Simulation summary

* AuNiZn2 (Fm-3m): DFT-PBEsol theoretical VBM–CBM gap 0.00 eV
* PbHgSeTe (P6_3mc): PET-OMAD-S+D3(BJ) (machine-learned potential) bulk elastic modulus 25 GPa